Relaxed structures from a DFT study of Ni on Ga's site at the perfect screw dislocation in GaAs (F-43m)

They can include metastable forms and reference structures, such as a clean host or a free molecule. Learned potentials proposed many of the starting structures, and made any amorphous part.

The defect in the dipole's cell (As288Ga287Ni, charge +2, net moment 1 μB), relaxed in r2SCAN:
576
Lattice="21.2493 -19.6576 2.0034 20.655 19.6576 -2.0062 0 0 16.0337" pbc="T T T"
Ga 30.113 10.227 -0.975
As 13.841 9.347 -0.752
As 27.78 9.462 -0.755
Ga 13.835 6.891 -0.678
As 25.46 6.198 -0.566
Ga 16.151 10.185 -0.603
Ga 23.121 10.265 -0.572
As 16.152 12.644 -0.571
Ga 25.432 13.558 -0.597
As 18.506 6.128 -0.508
Ga 20.814 6.971 -0.492
As 20.808 9.425 -0.535
As 23.115 12.72 -0.511
Ga 18.464 13.478 -0.48
Ga 18.532 3.676 -0.36
As 18.442 15.931 -0.331
Ga 20.741 16.785 -0.3
Ga 16.425 0.38 -0.041
Ga 40.733 0.401 0.024
As 20.664 19.234 -0.03
Ga 5.791 0.481 0.114
As 25.719 -3.649 0.399
Ga 14.123 -2.958 0.388
As 5.689 2.921 0.388
Ga 28.047 -2.841 0.491
Ga 35.918 3.541 0.452
As 33.609 2.559 0.645
Ga 8.004 3.695 0.625
As 11.855 -3.886 0.697
As 8.01 6.163 0.737
As 30.409 -6.928 0.84
Ga 11.814 -6.302 0.775
Ga 31.306 6.933 0.894
As 10.336 9.407 0.981
As 31.294 9.393 0.976
As 9.463 -6.976 1.118
Ga 10.329 6.941 1.063
Ga 32.711 -6.105 1.177
As 28.958 6.212 1.205
Ga 12.663 10.188 1.197
As 32.689 -3.593 1.254
As 12.724 2.782 1.332
Ga 28.888 3.779 1.268
Ga 26.614 10.282 1.287
As 15.014 6.092 1.37
Ga 24.291 7.007 1.449
As 17.321 9.384 1.416
As 24.294 9.459 1.417
As 26.617 12.741 1.36
Ga 14.967 13.498 1.394
Ga 7.044 -2.77 1.528
Ga 35.011 -2.809 1.504
Ga 15.025 3.633 1.521
As 21.984 6.162 1.522
Ga 17.325 6.926 1.472
Ga 19.634 10.221 1.469
As 19.626 12.675 1.518
Ga 21.935 13.517 1.516
As 4.742 -3.641 1.582
As 26.613 2.941 1.58
As 10.713 -0.572 1.665
As 19.704 2.853 1.68
Ga 22 3.709 1.663
As 21.902 15.969 1.675
As 34.877 -0.313 1.753
Ga 12.945 0.366 1.922
Ga 26.647 0.518 1.925
As 17.502 -0.454 2.028
As 24.394 -0.394 1.995
Ga 2.287 0.439 2.004
Ga 19.791 0.406 1.975
Ga 37.231 0.388 2.023
As 6.96 -0.335 2.097
As 20.008 -16.808 2.297
Ga 22.312 -15.953 2.31
As 22.208 -3.689 2.297
Ga 17.571 -2.907 2.281
Ga 24.514 -2.842 2.34
As 22.286 -13.5 2.449
As 19.925 -6.993 2.448
As 15.271 -3.756 2.408
As 37.178 2.825 2.397
Ga 4.536 3.729 2.41
Ga 17.614 -12.769 2.497
Ga 24.598 -12.664 2.522
As 17.615 -10.303 2.548
Ga 19.931 -9.454 2.497
Ga 15.281 -6.211 2.544
Ga 22.237 -6.148 2.453
As 15.29 -13.63 2.597
As 24.595 -10.204 2.553
As 26.912 -6.906 2.616
As 29.257 -3.627 2.645
Ga 10.613 -2.918 2.616
Ga 26.908 -9.366 2.686
As 9.175 3.011 2.726
Ga 32.534 3.622 2.702
Ga 12.969 -9.487 2.759
As 12.97 -7.036 2.775
Ga 29.243 -6.112 2.797
As 32.474 6.087 2.836
Ga 30.116 10.238 3.034
Ga 9.076 0.605 3.071
As 11.521 6.109 3.134
As 33.914 -7.008 3.174
Ga 8.292 -6.104 3.187
As 30.146 3.012 3.216
Ga 11.522 3.64 3.232
Ga 13.837 6.921 3.329
Ga 27.78 7.001 3.256
As 13.828 9.386 3.252
As 27.787 9.455 3.258
As 8.316 -3.634 3.362
Ga 31.556 -2.931 3.352
As 25.461 6.198 3.449
Ga 16.143 10.208 3.392
Ga 23.116 10.258 3.437
As 16.134 12.674 3.414
Ga 25.426 13.549 3.404
As 36.199 -3.682 3.51
As 18.498 6.116 3.499
Ga 20.807 6.962 3.517
As 20.804 9.417 3.472
As 23.112 12.712 3.495
Ga 18.453 13.49 3.524
Ga 3.548 -2.834 3.645
As 16.213 2.81 3.585
Ga 18.52 3.66 3.649
Ga 25.453 3.754 3.595
Ga 38.521 -2.892 3.682
As 23.166 2.89 3.689
As 18.426 15.944 3.672
Ga 20.73 16.795 3.709
Ga 29.855 0.743 3.861
As 3.39 -0.395 3.99
As 20.963 -0.425 3.997
As 27.769 -0.393 4.002
As 38.469 -0.446 3.957
Ga 16.262 0.371 3.972
Ga 23.236 0.443 3.967
Ga 33.959 0.441 3.997
Ga 40.759 0.409 4.001
As 20.646 19.242 3.993
As 13.937 -0.485 4.073
Ga 5.657 0.437 4.077
As 23.481 -16.772 4.29
Ga 18.834 -15.988 4.329
As 18.739 -3.729 4.298
Ga 21.037 -2.875 4.271
Ga 18.762 -6.185 4.446
As 25.684 -3.652 4.417
Ga 14.079 -2.931 4.394
As 5.71 2.905 4.398
As 18.806 -13.537 4.479
As 25.762 -13.475 4.532
Ga 21.119 -12.696 4.461
As 21.106 -10.241 4.504
Ga 23.421 -9.405 4.541
As 16.454 -7.028 4.532
As 23.408 -6.946 4.485
Ga 28.002 -2.855 4.535
As 31.749 -0.594 4.454
Ga 36.003 3.646 4.461
Ga 14.147 -12.774 4.642
Ga 16.458 -9.484 4.567
Ga 25.722 -6.116 4.579
Ga 28.076 -12.659 4.704
As 14.145 -10.321 4.714
As 28.077 -10.205 4.711
As 11.746 -3.669 4.681
As 33.686 2.816 4.652
Ga 7.997 3.829 4.685
Ga 11.762 -6.154 4.775
As 7.987 6.251 4.761
Ga 30.403 -9.432 4.939
As 30.413 -6.974 4.858
Ga 31.294 6.934 4.906
As 10.338 9.407 4.995
As 31.29 9.393 4.983
As 9.454 -6.956 5.133
Ga 10.332 6.949 5.072
Ga 32.766 -6.302 5.185
As 28.962 6.173 5.227
Ga 12.665 10.176 5.242
As 32.814 -3.879 5.266
Ga 26.604 10.285 5.289
As 12.717 2.733 5.37
Ga 28.92 3.725 5.356
As 15.006 6.076 5.373
As 17.315 9.386 5.411
As 24.288 9.455 5.426
As 26.602 12.736 5.368
Ga 14.983 13.448 5.431
Ga 7.062 -2.813 5.503
Ga 15.022 3.61 5.536
As 21.98 6.16 5.53
Ga 17.318 6.924 5.474
Ga 24.286 7.004 5.462
Ga 19.63 10.222 5.473
As 19.624 12.679 5.519
Ga 21.937 13.523 5.52
As 4.747 -3.656 5.583
Ga 35.087 -2.933 5.563
As 26.617 2.92 5.602
Ga 9.038 0.552 5.678
As 19.701 2.852 5.687
Ga 21.997 3.708 5.675
As 21.909 15.979 5.677
As 35.15 -0.484 5.9
As 17.501 -0.462 5.974
As 6.83 -0.393 6.03
As 24.364 -0.396 6.019
Ga 2.285 0.44 6.049
Ga 19.781 0.403 5.951
Ga 37.398 0.384 6.022
Ga 26.624 0.488 5.974
Ga 12.849 0.326 6.136
As 20.01 -16.804 6.298
Ga 22.313 -15.958 6.312
As 22.198 -3.689 6.315
Ga 17.561 -2.911 6.275
As 15.264 -3.764 6.388
Ga 24.497 -2.84 6.366
As 37.204 2.816 6.396
Ga 4.533 3.726 6.393
As 22.289 -13.504 6.455
Ga 17.638 -12.73 6.508
Ga 24.6 -12.667 6.531
Ga 19.939 -9.44 6.51
As 19.925 -6.984 6.463
Ga 15.279 -6.219 6.538
Ga 22.235 -6.146 6.468
As 15.323 -13.56 6.617
As 17.626 -10.275 6.562
As 24.588 -10.213 6.561
As 26.897 -6.94 6.62
As 29.233 -3.683 6.636
Ga 12.965 -9.488 6.734
Ga 26.906 -9.399 6.689
As 12.962 -7.034 6.722
As 9.167 2.865 6.659
Ga 29.22 -6.145 6.798
Ga 10.612 -3.02 6.828
Ga 32.442 3.649 6.782
As 32.466 6.108 6.855
As 31.696 -0.637 6.993
Ga 30.11 10.23 7.043
As 10.696 -0.594 7.086
As 11.504 6.098 7.14
Ga 8.271 -6.113 7.206
Ga 31.582 -3.067 7.178
Ga 11.476 3.635 7.208
Ga 27.764 7.024 7.248
As 33.918 -7.029 7.251
As 30.126 2.86 7.3
Ga 13.834 6.887 7.338
As 13.839 9.341 7.264
As 27.776 9.467 7.253
As 8.274 -3.656 7.402
Ga 16.152 10.176 7.408
Ga 23.118 10.268 7.444
As 16.152 12.632 7.437
Ga 25.429 13.56 7.415
As 18.502 6.13 7.505
As 25.457 6.19 7.454
Ga 20.811 6.971 7.525
As 20.804 9.426 7.479
As 23.112 12.723 7.503
Ga 18.46 13.476 7.536
As 36.225 -3.756 7.572
Ga 3.559 -2.823 7.646
As 16.235 2.817 7.601
Ga 25.461 3.742 7.616
Ga 38.525 -2.907 7.708
As 23.163 2.891 7.7
Ga 18.529 3.676 7.657
As 18.439 15.93 7.686
Ga 20.738 16.786 7.718
Ga 33.857 0.336 7.863
As 38.471 -0.461 8.015
As 3.479 -0.382 8.011
As 20.912 -0.42 8.009
As 27.775 -0.4 7.991
Ga 16.427 0.381 7.975
Ga 23.194 0.444 7.979
Ga 40.748 0.404 8.039
As 20.646 19.233 8.002
As 14.188 -0.507 8.059
Ga 5.786 0.479 8.134
As 23.476 -16.768 8.302
Ga 18.848 -15.986 8.341
As 18.719 -3.722 8.307
Ga 21.017 -2.871 8.28
Ga 29.984 0.556 8.306
As 25.691 -3.666 8.42
Ga 14.124 -2.958 8.404
As 5.685 2.919 8.408
As 18.814 -13.535 8.486
As 25.764 -13.476 8.544
Ga 21.124 -12.697 8.468
As 21.109 -10.242 8.512
As 16.441 -7.015 8.544
As 23.408 -6.952 8.493
Ga 18.752 -6.178 8.457
Ga 27.999 -2.826 8.515
Ga 35.992 3.612 8.452
Ga 16.451 -9.472 8.58
Ga 23.421 -9.408 8.551
Ga 25.721 -6.123 8.583
As 33.681 2.735 8.616
Ga 8.001 3.691 8.643
Ga 14.14 -12.745 8.658
Ga 28.071 -12.64 8.749
As 14.129 -10.284 8.725
As 28.075 -10.19 8.738
As 11.856 -3.886 8.712
Ga 11.815 -6.302 8.792
As 8.006 6.157 8.756
As 30.407 -6.963 8.865
Ga 31.292 6.958 8.921
Ga 30.408 -9.427 8.953
As 10.333 9.393 9.004
As 31.297 9.412 8.999
As 9.463 -6.973 9.134
Ga 10.326 6.932 9.084
Ga 32.723 -6.185 9.208
As 28.944 6.253 9.218
Ga 12.664 10.162 9.226
As 32.727 -3.709 9.294
Ga 28.947 3.831 9.282
Ga 26.61 10.292 9.296
As 12.723 2.782 9.35
As 15.013 6.092 9.389
As 17.319 9.383 9.434
As 24.292 9.463 9.432
As 26.616 12.748 9.372
Ga 14.983 13.433 9.43
Ga 7.043 -2.772 9.544
Ga 15.024 3.633 9.539
As 21.982 6.164 9.539
Ga 17.325 6.926 9.488
Ga 24.29 7.01 9.464
Ga 19.632 10.22 9.486
As 19.623 12.675 9.535
Ga 21.933 13.518 9.533
As 4.739 -3.639 9.597
Ga 35.055 -2.939 9.572
As 26.661 2.911 9.595
As 10.713 -0.572 9.68
As 19.701 2.856 9.7
Ga 21.997 3.71 9.684
As 21.899 15.969 9.694
As 34.949 -0.499 9.904
Ga 12.946 0.366 9.939
Ga 26.612 0.448 9.942
As 24.347 -0.395 10.016
Ga 2.273 0.437 10.03
Ga 19.782 0.409 10.003
Ga 37.255 0.369 10.019
As 17.496 -0.452 10.051
As 6.959 -0.337 10.115
As 20.015 -16.805 10.312
Ga 22.316 -15.952 10.328
As 22.195 -3.692 10.315
Ga 17.57 -2.905 10.302
As 15.271 -3.753 10.427
Ga 24.492 -2.837 10.357
As 37.18 2.809 10.405
Ga 4.532 3.727 10.43
As 22.287 -13.499 10.466
Ga 17.634 -12.743 10.513
Ga 24.598 -12.665 10.54
Ga 19.937 -9.445 10.516
As 19.924 -6.988 10.467
Ga 22.233 -6.147 10.472
As 15.318 -13.584 10.611
As 17.624 -10.285 10.565
As 24.593 -10.206 10.57
As 26.908 -6.913 10.629
Ga 15.283 -6.207 10.563
As 29.265 -3.636 10.633
Ga 10.614 -2.918 10.632
Ga 26.905 -9.369 10.702
As 9.174 3.009 10.744
Ga 12.973 -9.478 10.78
As 12.973 -7.029 10.794
Ga 29.235 -6.109 10.804
Ga 32.495 3.638 10.75
As 32.49 6.099 10.848
Ga 30.04 0.619 10.882
Ga 9.076 0.604 11.088
Ga 30.12 10.243 11.057
As 33.92 -7.046 11.214
Ga 8.293 -6.104 11.204
As 30.138 3.021 11.233
As 11.52 6.106 11.155
Ga 31.582 -2.96 11.33
Ga 11.521 3.637 11.251
Ga 27.768 7.042 11.259
As 13.83 9.378 11.282
As 27.781 9.485 11.271
As 8.317 -3.634 11.379
Ga 13.837 6.916 11.353
Ga 16.149 10.192 11.423
Ga 25.428 13.548 11.422
As 18.497 6.118 11.518
As 25.464 6.2 11.458
Ga 20.807 6.964 11.533
As 20.804 9.418 11.489
Ga 23.117 10.26 11.453
As 16.143 12.649 11.456
As 23.112 12.713 11.511
Ga 18.455 13.485 11.547
As 36.23 -3.775 11.555
As 16.212 2.811 11.604
Ga 25.471 3.748 11.569
Ga 38.521 -2.91 11.709
Ga 3.546 -2.835 11.663
As 23.176 2.895 11.704
Ga 18.518 3.662 11.668
As 18.426 15.939 11.7
Ga 20.727 16.79 11.732
As 27.938 -0.321 11.922
As 38.416 -0.464 12
As 3.387 -0.397 12.01
As 20.964 -0.42 12.026
Ga 16.26 0.373 11.995
Ga 23.237 0.449 11.992
Ga 40.72 0.398 12.04
As 20.637 19.238 12.015
As 13.936 -0.484 12.093
Ga 33.972 0.321 12.068
Ga 5.655 0.436 12.095
As 31.726 -0.6 12.163
As 23.476 -16.772 12.312
Ga 18.834 -15.998 12.347
As 18.741 -3.725 12.319
Ga 21.039 -2.871 12.292
As 25.7 -3.637 12.414
Ga 14.08 -2.929 12.413
As 5.709 2.905 12.416
As 18.807 -13.542 12.495
Ga 21.119 -12.697 12.479
As 21.109 -10.24 12.522
As 23.415 -6.94 12.5
Ga 18.765 -6.181 12.466
Ga 28 -2.762 12.47
Ga 36.005 3.624 12.476
As 25.76 -13.476 12.551
Ga 16.464 -9.477 12.587
Ga 23.423 -9.4 12.558
As 16.458 -7.022 12.552
Ga 25.73 -6.099 12.588
As 33.708 2.748 12.63
Ga 14.159 -12.763 12.661
Ga 28.073 -12.659 12.722
As 14.153 -10.312 12.733
As 28.074 -10.206 12.728
As 11.747 -3.666 12.7
Ga 7.997 3.83 12.703
Ga 11.764 -6.15 12.794
As 7.987 6.253 12.778
As 30.407 -6.973 12.868
Ga 31.31 6.925 12.922
Ga 30.397 -9.431 12.956
As 10.337 9.415 13.011
As 31.301 9.388 13.004
Ga 10.332 6.954 13.09
As 9.456 -6.951 13.154
Ga 32.755 -6.305 13.208
As 28.957 6.23 13.222
As 32.803 -3.89 13.274
Ga 28.917 3.8 13.26
Ga 12.661 10.187 13.266
Ga 26.604 10.287 13.312
As 12.717 2.732 13.389
As 15.009 6.074 13.394
As 17.32 9.381 13.44
As 24.289 9.456 13.442
As 26.602 12.738 13.389
Ga 7.063 -2.814 13.518
As 21.982 6.162 13.546
Ga 17.321 6.921 13.498
Ga 24.289 7.005 13.468
Ga 19.634 10.221 13.493
As 19.629 12.677 13.54
Ga 14.978 13.45 13.46
Ga 21.941 13.521 13.539
As 4.748 -3.657 13.599
Ga 35.083 -2.976 13.561
As 26.639 2.944 13.592
Ga 15.022 3.609 13.556
Ga 9.04 0.552 13.694
As 19.703 2.854 13.703
Ga 21.999 3.711 13.682
As 21.913 15.976 13.695
Ga 26.72 0.504 13.877
As 17.504 -0.46 13.997
As 6.833 -0.393 14.044
As 24.44 -0.381 14.018
Ga 19.785 0.405 13.975
As 35.038 -0.579 14.069
Ga 37.297 0.337 14.087
Ga 2.278 0.438 14.067
Ga 12.847 0.326 14.155
As 19.997 -16.812 14.324
Ga 22.304 -15.963 14.335
As 22.219 -3.679 14.331
Ga 17.564 -2.909 14.295
As 15.266 -3.762 14.408
Ga 24.524 -2.829 14.367
As 37.167 2.781 14.43
Ga 4.532 3.729 14.41
As 22.286 -13.506 14.474
Ga 17.637 -12.737 14.524
Ga 24.599 -12.663 14.55
Ga 19.942 -9.439 14.527
As 19.933 -6.98 14.48
Ga 22.245 -6.138 14.482
As 15.325 -13.576 14.631
As 17.629 -10.279 14.579
As 24.594 -10.205 14.578
As 26.913 -6.915 14.63
Ga 15.282 -6.217 14.557
As 29.247 -3.621 14.598
Ga 26.913 -9.381 14.704
As 12.965 -7.031 14.741
As 31.863 -0.491 14.693
As 9.169 2.866 14.676
Ga 12.97 -9.485 14.753
Ga 29.237 -6.098 14.799
Ga 10.611 -3.019 14.846
Ga 32.532 3.573 14.766
As 32.486 6.06 14.869
Ga 31.579 -2.929 15.13
As 10.695 -0.593 15.105
Ga 8.271 -6.112 15.225
As 30.119 3.027 15.238
Ga 11.476 3.638 15.225
As 11.506 6.101 15.156
As 33.91 -7.013 15.276
Ga 29.854 0.661 15.304
Ga 27.772 7.018 15.268
As 8.274 -3.655 15.42
As 36.21 -3.752 15.6
As 16.237 2.816 15.618
Ga 25.453 3.752 15.588
Ga 38.512 -2.909 15.733
Ga 3.563 -2.826 15.664
As 23.165 2.891 15.709
Ni 33.783 0.34 15.835
As 3.487 -0.382 16.021
As 20.947 -0.417 16.022
As 27.836 -0.392 16.029
Ga 23.242 0.445 15.979
As 14.187 -0.507 16.077
As 38.453 -0.464 16.052
As 23.474 -16.769 16.32
As 18.729 -3.72 16.324
Ga 21.031 -2.868 16.294
Ga 18.818 -16.006 16.366
As 18.803 -13.551 16.505
Ga 21.116 -12.703 16.487
As 21.11 -10.245 16.529
As 23.419 -6.944 16.509
Ga 18.756 -6.178 16.472
As 25.767 -13.471 16.561
Ga 16.453 -9.477 16.596
Ga 23.424 -9.404 16.568
As 16.444 -7.018 16.561
Ga 25.735 -6.112 16.597
Ga 14.144 -12.756 16.673
As 14.131 -10.293 16.742
Ga 28.074 -12.63 16.764
As 28.08 -10.177 16.753
Ga 30.412 -9.403 16.965
